Calculated properties

In5P3Bi2 [I-4m2] (on the lattice of In5P3Sb2) was studied in GGA-PBEsol, where its calculated band gap equals 0.00 eV.

tetragonal SiO2 [I4/mmm, #139] (6 GPa) was studied in r²SCAN (remark: doubtful), where its hole mass (harmonic mean over directions) equals 1.877 m_e.

rhombohedral PbSi4C2Ge3 [R3m, #160] ((0001) in-plane biaxial strain of +2.4%) was studied in rev-vdW-DF2, where its density of states within about 0.2 eV of the Fermi level equals 0.200 states/eV per atom, its energy relative to the unstrained cell equals 10.98 meV/atom and its mean in-plane stress, positive in tension equals 4.111 GPa.

orthorhombic Pt10Tl2AsP [Pmmm, #47] (uniaxial strain ε = -1.6% along [100]) was studied in GGA-PBEsol, where its density of states within about 0.4 eV of the Fermi level equals 0.255 states/eV per atom, its energy relative to the unstrained cell equals 1.825 meV/atom and its uniaxial stress, positive in tension equals -2.004 GPa.